Computed values

tetragonal Zr2AuGe2 [P4/mbm]
functional: r2SCAN
density of states within about 0.4 eV of the Fermi energy: 0.391 states/eV per atom

Cd3S2Se [Cc]
functional: HSE06
minimum interatomic distance: 2.547 Å

tetragonal Cs2IrFCl5 [I4mm], neutral native F interstitial, 36-atom supercell
functional: vdW-DF-cx
density of states within about 0.4 eV of the Fermi energy: 0.606 states/eV per atom
spin polarization near the Fermi level: -27.01 %
total spin moment per cell: 2.983 μ_B
largest single-site spin moment (m_max): 0.645 μ_B

monoclinic ordered Pt5In0.5Ga2.5 [P2/m]
functional: LDA
density of states within about 0.4 eV of the Fermi energy: 0.298 states/eV per atom